Simulation summary

rutile germanium oxide, Va_Ge–Sb_Ge complex, charge -2, spin 1/2, about C1 symmetry, nucleus: Ge with 6 O at 1.74 to 1.96 Å, 1.91 Å from the atom with the most spin; PBEsol on HSE06 geometries; germanium-73 quadrupole coupling constant (QCC): 30.2 MHz; Voronoi atomic spin population ρ: -0.006 electrons